{"formula": "C impurity in the coherent twin boundary (Σ3 [1-10](111) symmetric tilt) of FCC Cu", "case": "1.51 at/nm² of solute", "xc": "PBEsol", "remark": "the same calculation in r2SCAN missed its lab check; the solute's site lies off the boundary plane", "minimum segregation energy over all sites, relative to the most stable bulk Cu site (negative if bound) [eV]": -0.04}